DFT results

Calculations on ZrO₂ (zirconia) (space group Pbcn) (in the TiO₂ lattice) with PW91 yield an electron band mass of 1.57 m_e.
Calculations on ZrCd₂ (space group Fd-3m) (in the ZrZn₂ lattice) with PET-OMat-S (machine-learned potential) yield a VRH shear modulus G of 96.15 GPa, a VRH Young's modulus of 255.7 GPa, a single-crystal elastic constant C11 of 374.9 GPa, a single-crystal elastic constant C12 of 187.5 GPa, a single-crystal elastic constant C44 of 97.80 GPa and a Poisson's ratio (Voigt–Reuss–Hill average) of 0.330.
Calculations on SnPtTe₄ (space group P2/m) (under biaxial strain of -3% in the (010) plane) with DFT-LDA (remark: doubtful) yield an electronic density of states near the Fermi level (within about 0.2 eV) of 0.392 states/eV per atom.
Calculations on ScAl3O6 (space group Cm) with GGA-PBEsol yield a calculated direct band gap of 3.442 eV.